{"compound": "CoZr4N5", "space_group": "I4/m", "system": "ferromagnetically ordered", "method": "vdW-DF2", "magnetic moment per atom [Bohr magnetons per atom]": 0.24}